Formula  Space group  System  Functional  Adsorption energy of intact NH₃ from a machine-learned potential, with geometries optimized by the same potential [eV]
ZrGeSb  P4/nmm  (001) surface plane  PET-MAD  -0.63